Calculated properties

Crystal	Space group	Theory	E$_{surf}$ [J m⁻²]
TcBaK$_{3}$Sb$_{3}$F$_{24}$(101) surface	#25	r²SCAN	0.21